Computed values

When Fe14CoNi in I4/mmm ((001) biaxial strain, ε_∥ = +2%, ε_⊥ = 0) is calculated with PBEsol (remark: doubtful), the E_strained − E_unstrained is 9.633 meV per atom.
We ran EAM (force field) on TiWMoCo in Imm2 (uniaxially strained by -0.5% along [010]) and found that its E_strained − E_unstrained is 0.289 meV per atom and its uniaxial tensile stress (negative in compression) is -1.187 GPa.
When RbKCl2F12 in R-3 (+2% biaxial strain in the (11-20) plane, other dimensions held) is calculated with PBEsol, the E_strained − E_unstrained is -0.105 meV per atom and the mean biaxial stress (tension positive) is 0.705 GPa.
We ran r²SCAN+D3(BJ) on TiSe5 in Cmcm ((010) plane strained biaxially by +1.2%) and found that its E_strained − E_unstrained is 2.700 meV per atom and its mean biaxial stress (tension positive) is 1.567 GPa.
We ran rev-vdW-DF2 on HfSn4Se10 in P-3m1 (-4.5% uniaxial strain along [1-100]) and found that its E_strained − E_unstrained is 16.17 meV per atom and its uniaxial tensile stress (negative in compression) is -4.331 GPa.
We ran PET-MAD-S 1.6 (machine-learned potential) on Rh2Pt4In7Sn in Pm (uniaxially strained by -1.6% along [100]) and found that its E_strained − E_unstrained is 1.105 meV per atom and its uniaxial tensile stress (negative in compression) is -1.125 GPa.
When Ta3NbO10 in P1 (+3% uniaxial strain along [100]) is calculated with r2SCAN, the E_strained − E_unstrained is 5.367 meV per atom and the uniaxial tensile stress (negative in compression) is 5.043 GPa.
When FeCo5Ga4 in P4/mmm ((100) plane strained biaxially by -0.8%) is calculated with SevenNet-0 (machine-learned potential), the E_strained − E_unstrained is 0.554 meV per atom and the mean biaxial stress (tension positive) is -0.925 GPa.